crystal  space group  functional  magnetic moment [μB/atom]
Cd2Ge2AsP3  C2  r2SCAN+rVV10  0.0
AlW3O8  No. 2  r2SCAN+U  0.0
CaAg2Zn3  No. 191  PBEsol  0.0
CaCd4O5  P-6m2  r2SCAN  0.0
OsVTe3  No. 11  r2SCAN+rVV10  0.0
Y31RhAg32  Im-3m  LDA  0.0
Pt3In2  No. 194  r2SCAN+rVV10  0.0
MgCd2ZnSe4  I-4  r2SCANh  0.0